DFT results

Crystal	Theory	Remark	0 K bond dissociation energy [eV]
gas-phase dissociation MoMe6 → MoMe5 + CH3	r2SCAN-D4//ωB97X-D3(BJ)	not checked against measurements	0.81
removal of one hydrogen atom from an isolated NbH5 molecule to leave NbH4	PBE0-D3(BJ)//ωB97X-D3(BJ)	not checked against measurements	2.27
gas-phase dissociation AlMe2(NHtBu) → AlMe(NHtBu) + CH3	ωB97M-V//ωB97X-D3(BJ)	not checked against measurements	3.68
N + H dissociation channel of the isolated NH molecule	PBE0-D3(BJ)//ωB97X-D3(BJ)	not checked against measurements	3.47